DFT results

crystal; space group; system; method; result
YAl3N4; Cm; substitutional Si impurity at the Al site, 2a (0.24, 0, 0.89), allowed μi giving the lowest defect ΔHf; r2SCAN with HSE06 band edges; E_form at the VBM (q = -1) 4.92 eV
laurionite-type barium hydroxide iodide; -; I-site vacancy, at the chemical potential limit most favorable to the defect; r2SCAN+rVV10 with HSE06 band edges; "E_form at the VBM (q = +1) -1.92 eV; E_form at the VBM (q = 0) 1.92 eV; E_form at the VBM (q = -1) 6.72 eV; E_form at the VBM (q = -2) 12.47 eV"